Computed values

According to r2SCAN+D3(BJ), the (001) surface of Ag2ZnF5 (Cmcm) (10.6 Å film) has a γ_surf of 0.29 J/m^2.
At the HSE12s level, Rb2Al2SeS3 (P1) (remark: doubtful: it includes the strain energy of another functional's geometry) shows an excess enthalpy over a mechanical mixture of C2/c RbAlS2 and C2/c RbAlSe2 of 1.357 meV per atom.
At the HSE06 hybrid DFT level, an iridium-for-rhodium substitution in CrRh2Se4 (P-1) (1 in every 8 substituted) (remark: doubtful: it includes the strain energy of another functional's geometry) shows a substitutional energy of 0.61 eV.
According to AM05, Rh2CuAl8 (010) (C2/m) (slab thickness = 6.8 Å) has a workfunction of 4.19 eV.
At the MS-B86bl level, Mg2Pt5As2 (P4/mmm) shows a density of states N(E) averaged over approximately EF ± 0.4 eV of 0.338 states/eV per atom.
According to SOGGA, a molybdenum-for-vanadium substitution (site 1 of 4) in V2O3F3 (P1) (1 in every 12 substituted) (remark: doubtful: it includes the strain energy of another functional's geometry) has a substitutional energy of 1.63 eV.
At the rev-vdW-DF2 level, a neutral hafnium-on-bismuth antisite defect in Hf6GaBi2 (P-62m) (cell size N_atoms = 27) shows a density of states N(E) averaged over approximately EF ± 0.4 eV of 0.631 states/eV per atom.
At the DFT (PBEsol) level, a lithium-for-gallium substitution (site 2 of 3) in Y2PdAu3Ga4 (C222) (1 in every 12 substituted) shows a density of states N(E) averaged over approximately EF ± 0.4 eV of 0.526 states/eV per atom.
At the r2SCAN meta-GGA level, MgZn4Cd3S2Se2Te4 (P1) shows a hole effective mass mh* harmonically averaged over directions of 0.406 m_0 and an excess enthalpy over a mechanical mixture of P-4 Zn2Cd2SSeTe2 and P-4 Mg2Zn2SSeTe2 of -0.045 meV per atom.
According to r2SCAN+SOC, a gallium-for-aluminum substitution in Mg3Zn8Al (R3m) (1 in every 4 substituted) (remark: doubtful) has a density of states N(E) averaged over approximately EF ± 0.4 eV of 0.247 states/eV per atom.
At the DFT (PBEsol) level, O substituting for F in BaRhF6 (R-3m) (1 in 18) shows a density of states N(E) averaged over approximately EF ± 0.4 eV of 0.510 states/eV per atom, a spin polarisation near the Fermi level of -45.90 %, a total magnetic moment per cell of 4 μ_B and a maximum local spin moment of 0.766 μ_B.
According to TASK, MgCeSn2 (I-42m) has a net spin moment of 0.24 μ_B/atom.
At the HSE03 level, Sc6Rh5Ge (001) (Immm) (slab thickness = 6.8 Å) (remark: doubtful: it includes the strain energy of another functional's geometry) shows a γ_surf of 1.61 J/m^2.
At the DFT-LDA level, Sr2CdTeO6 (010) (C2/m) (slab thickness = 11.5 Å) (remark: doubtful: it includes the strain energy of another functional's geometry) shows a γ_surf of 1.11 J/m^2.
At the r2SCAN meta-GGA level, In substituting for Au in PdAuO2 (P63/mmc) (1 in 8) shows a substitutional energy of -1.11 eV.
According to HSE06 hybrid DFT, SrCaSi4 (I-4m2) has a density of states N(E) averaged over approximately EF ± 0.2 eV of 0.234 states/eV per atom.
At the SevenNet-0 (machine-learned potential) level, Ba2Au2Sn (100) (Immm) (slab thickness = 9.5 Å) shows a γ_surf of 0.38 J/m^2.
At the rSCAN level, AlB2As3 (100) (I-4m2) (slab thickness = 8.9 Å) (remark: doubtful: it includes the strain energy of another functional's geometry) shows a γ_surf of 1.00 J/m^2.
According to r2SCAN meta-GGA, TiCuAl5 (R3m) has a density of states N(E) averaged over approximately EF ± 0.4 eV of 0.547 states/eV per atom.
According to r2SCAN meta-GGA, Sc2Cu4Al5Ga (Cmmm) has a formation energy per atom of -0.38 eV/atom.
At the DFT (PBEsol) level, CaPtAl (P-62m) (remark: without LO-TO splitting) shows a highest phonon wavenumber at q = 0 (without LO–TO splitting) of 335 cm⁻¹.
According to HSE06 hybrid DFT, a (11-20) film of NbInS2 (about 8 Å thick, with V for the outermost Nb) has a density of states N(E) averaged over approximately EF ± 0.2 eV of 0.152 states/eV per atom, a spin polarisation near the Fermi level of 21.53 % and a maximum local spin moment of 1.876 μ_B.
According to DFT (PBEsol), a neutral magnesium vacancy in MgTiZn6 (P4/mmm) (32-site supercell, all Δμ = 0 relative to the elemental phases) has a formation energy of 1.09 eV.
At the r2SCAN+rVV10 level, a neutral indium vacancy (site 2 of 2) in ordered In0.6Al0.4N (Imm2) (30-site supercell, all Δμ = 0 relative to the elemental phases) shows a formation energy of 6.40 eV.
At the r2SCAN meta-GGA level, a silicon-for-antimony substitution in RhGaSb (F-43m) (1 in every 8 substituted) shows a lattice constant a of 6.088 Å, a mean dopant–neighbour distance over the 4 closest atoms of 2.477 Å and a volume change per atom of -1.835 %.
According to r2SCAN+SOC, BaMgAsF (100) (P4/nmm) (slab thickness = 8.7 Å) has an ionization potential (IP) of 3.82 eV.
At the N12 level, the (100) surface of Pd3InSn (C2/m) (19.4 Å film) shows a workfunction of 3.93 eV.
At the rVV10 level, a neutral selenium vacancy (site 4 of 4) in Hf3Sn2S2Se8 (P-3m1) (45-site supercell, all Δμ = 0 relative to the elemental phases) (remark: doubtful) shows a formation energy of 3.39 eV.
According to HSE06 hybrid DFT, Ti5Ru6As (001) (Immm) (slab thickness = 12.9 Å) has a density of states N(E) averaged over approximately EF ± 0.2 eV of 0.428 states/eV per atom.
According to SevenNet-l3i5 (machine-learned potential), Mg2TaN3 (100) (Cmc2_1) (slab thickness = 5.1 Å) has a γ_surf of 1.16 J/m^2.
According to HSE06 hybrid DFT, orthorhombic silver indium selenide (100) (slab thickness = 3.7 Å) has a mean nearest-neighbor separation of 2.508 Å, a slab thickness d between the centres of the outermost atoms of 2.615 Å and a shortest interatomic contact of 2.508 Å.
At the optB88-vdW level, NbWS2Se2 (C2/m) (remark: doubtful: it includes the strain energy of another functional's geometry) shows a formation energy per atom of -0.92 eV/atom.